DFT results

| Crystal | Theory | Remark | Activation energy (E_a) relative to the adsorbed reactant state [eV] |
|---|---|---|---|
| reaction RuO(MeCp)* → Ru(MeCp)* + O* on Ru(0001) | r2SCAN+rVV10//rev-vdW-DF2 | the same calculation in rev-vdW-DF2 missed its lab check | 0.18 |
| CH₃N(CH₃)CHCH(CH₃)O* → CH₃CHCHN(CH₃)CH₃* + O* on Ni/Si-terminated NiSi(111) | r2SCAN+rVV10//rev-vdW-DF2 | the same calculation in rev-vdW-DF2 missed its lab check | 1.07 |